HISS run on H_i near the a-La2O3/a-SiO2 interface, z = 3.5 Å into a-SiO2 (z = 0 at interface 2), nearest bonded atoms 1 O at q = +1 and 1 Si at q = -1 (remark: one site in one model; a metastable level in HSE06; includes a wider rearrangement of the stack; the same calculation in HSE06 missed its lab check) finished: transition level above valence band of amorphous La2O3 (+1/0) = 5.31 eV